Computed values

diamond cubic Si (Fd-3m), Se on Si's site, charge +1, 1 unpaired electron, no free-carrier scattering, 1e20 defects/cm³ by PBEsol (partly with r2SCAN force constants) + T-matrix and Boltzmann transport (remark: the same calculation in r2SCAN missed its lab check on dopants that give free carriers; leaves out scattering by the defect's spin or reorientation; from a small supercell, whose images affect the defect strongly) -> lattice thermal conductivity suppression (1 − κL/κL,0) at 300 K 50 %, excess thermal resistivity at 300 K 7.6 m K/kW
zinc-blende GeSi (F-43m), W on Si's site, ordered model, neutral, 2 unpaired electrons, 1e20 defects/cm³ by PBEsol (partly with r2SCAN force constants) + T-matrix and Boltzmann transport (remark: the same calculation in r2SCAN missed its lab check; leaves out scattering by the defect's spin or reorientation; from a small supercell, whose images affect the defect strongly; the real, disordered material conducts heat much less well) -> lattice thermal conductivity suppression (1 − κL/κL,0) at 300 K 70 %, excess thermal resistivity at 300 K 21 m K/kW